Simulation summary

thermal (plasma-free) ALD of Ru on Ru(0001), RuF5 + HCHO chemistry, doses: 10 Pa for 2 s then 100 Pa for 10 s, with 5 s purges | a mean-field microkinetic model on r2SCAN+rVV10//rev-vdW-DF2 (worse than guessing on published processes) (remark: this model missed its lab check; the window has gaps; near this end, growth may be false, as it's under a layer whose volatility is assumed) | ALD window start temperature (temperature scan 50 to 400 °C) 125 °C
Ir growth on Ir(111) by thermal ALD with alternating pulses of Ir(acac)3 and O3, doses: 10 Pa for 2 s then 100 Pa for 10 s, with 5 s purges, acac: acetylacetonate | a mean-field microkinetic model on rev-vdW-DF2 (worse than guessing on published processes) (remark: this model missed its lab check; the model has no sink for the precursor's carbon, so any that stays limits growth; saturation is unsure, as dense layers rebuild the surface; rests on which adsorbates are assumed to crowd each other; the precursor may go on decomposing, so the real window may end far lower; the film may be impure) | ALD window start temperature (temperature scan 50 to 400 °C) 175 °C
thermal (plasma-free) ALD of Mo on Mo(110), MoCl4 + SiH4 chemistry, doses: 10 Pa for 2 s then 100 Pa for 10 s, with 5 s purges | a mean-field microkinetic model on optB88-vdW//rev-vdW-DF2 (worse than guessing on published processes) (remark: this model missed its lab check; some by-products' volatility is assumed) | ALD window start temperature (temperature scan 50 to 400 °C) 350 °C
thermal ALD Rh on Rh(111), pulse sequence RhH(CO)4 → O2 → CH3OH, doses: 10 Pa for 2 s then 100 Pa for 10 s then 100 Pa for 10 s, with 5 s purges | a mean-field microkinetic model on r2SCAN+rVV10//rev-vdW-DF2 (worse than guessing on published processes) (remark: this model missed its lab check; the model has no sink for the precursor's carbon, so any that stays limits growth; the slab's lower magnetic state isn't used) | ALD window start temperature (temperature scan 50 to 400 °C) 50 °C